Calculated properties

## Al₂PdPt₂Zr₃Mg in Cm, #8, neutral Mg on the Pt site (Mg_Pt), 27-atom cell
DFT (r2SCAN) results
DOS within ~0.4 eV of EF: 0.505 states/eV per atom

## YTi3Pd12 in P4/mmm, neutral Pd-on-Ti antisite (site 1 of 2), 32-atom cell, from the pure elements
DFT (PBEsol) results
ΔEf: 2.75 eV

## SrScAgSSe2 in Cmcm, neutral Se vacancy, 36-atom cell
DFT (r2SCAN) results
average displacement of first-nearest-neighbor atoms away from the defect site: -0.245 angstrom
maximum atomic displacement in the host lattice: 0.875 angstrom

## Pt2Sn3 in P63/mmc
TM results
DOS within ~0.4 eV of EF: 0.324 states/eV per atom